## monoclinic CNbS2Ta in C2/m
r²SCAN+D3(BJ) results
remark: without LO-TO splitting
highest Γ-point phonon frequency: 616 cm^-1

## tetragonal As4Cd2SiSn in I-42m, +2.4% [100] uniaxial strain
BEEF-vdW results
mean atomic volume: 28 A^3/atom